Calculated properties

Crystal	System	Theory	Remark	Result
a-InGaZnO4 (cooled at 3 K/ps) with interstitial O	at a site where it rests at charge 0 as a peroxide ion, with O bonded to Ga at 2.06 Å, In at 2.37 Å, In at 2.44 Å, and O bonded to Ga at 1.86 Å, In at 2.44 Å	DD-PBE0	a learned potential made the glass; not checked against measurements, and a related check on crystals missed; a single hole may be bound too weakly; one site in one model; includes a lasting rearrangement of the glass	transition level below conduction band (0/-1) 0.82 eV; transition level above valence band (0/-1) 2.69 eV
N_O defect in a-In-Zn-O (In/Zn = 1/1)	original O-site coordination: 1 Zn + 2 In at 1.96, 2.02 and 2.14 Å, respectively	HISS	a learned potential made the glass; not checked against measurements, and a related check on crystals missed; a single hole may be bound too weakly; one site in one model	transition level below conduction band (+1/0) 1.03 eV; transition level below conduction band (0/-1) 0.33 eV; transition level above valence band (+1/0) 1.94 eV; transition level above valence band (0/-1) 2.65 eV
nitrogen substituting for oxygen in amorphous indium gallium zinc oxide (In:Ga:Zn = 2:1:2)	threefold O site in the pristine host, with Ga at 1.80 Å, Zn at 1.96 Å and In at 2.10 Å	HISS	a learned potential made the glass; not checked against measurements, and a related check on crystals missed; one site in one model	transition level below conduction band (+1/-1) 1.23 eV; transition level above valence band (+1/-1) 1.94 eV
interstitial O2 in amorphous InGaZnO_x (In:Ga:Zn = 2:3:1)	mean over near-void sites	r2SCAN meta-GGA	a learned potential made the glass; not checked against measurements, and a related check on crystals missed	transition level below conduction band (0/-2) 0.46 eV; transition level below conduction band (0/-1) 0.38 eV; transition level below conduction band (-1/-2) 0.52 eV